Computed values

Formula; Case; Method; Remark; Bond length Ru-H [Å]; Bond length Ru-O [Å]; Shortest bond length Ru-Ru [Å]; Longest bond length Ru-Ru [Å]; Bond length Ru-O (to the adsorbate) [Å]
Ru(0001)-(2×2) with 0.25 ML of O in hcp sites; "surface Ru atom (bonded to H, O and 9 Ru, and to O of the adsorbate; 1.1 Å below the adsorbate-free surface's top heavy atom) beside the adsorbed product of the step MeOH → OMe* + H* (MeOH dissociates at a bond to H), surface coverage 0.99 nm⁻²"; r2SCAN+rVV10; the product may have lower forms; 1.86; 2.04; 2.59; 2.84; 2.13